First-principles data

trigonal MgHgS<sub>2</sub> (No. 156); PBEsol; electron effective mass m* 0.11 mₑ
triclinic LiB<sub>3</sub>S<sub>5</sub> (No. 1); r²SCAN; electron effective mass m* 1.23 mₑ